First-principles data

Compound & Space group & Functional & C K-edge XANES first-peak cross section (BSE) [Mb] \\
\hline
CS2 & #64 & the Bethe-Salpeter equation for an X-ray absorption spectrum (on r2SCAN's bands) & 12.1 \\